Task: estimate the constrained RPA (on r2SCAN's bands without spin) result for RbMnCl3 (space group Pm-3m, cubic) (bands: r2scan).
Answer: cRPA Hubbard U for the frontier d bands 5.0 eV, cRPA Hund's coupling J for the frontier d bands 0.52 eV, U/W (cRPA, frontier d bands) 1.55 and ratio of the intersite electron-transfer energy cost to the hopping-induced orbital broadening 3.36